Computed values

Formula & System & Theory & Remark & Mean electronic dielectric constant \\
\hline
tetragonal (P42/nmc) Hf0.5Zr0.5O2 & clamped to the polar phase's (111) plane at -3% biaxial strain, in its own lowest orientation, one quasi-random Hf16Zr16O64 cell & r²SCAN & not checked against measurements; the tetragonal cell is distorted, and is tetragonal only on average & 4.64 \\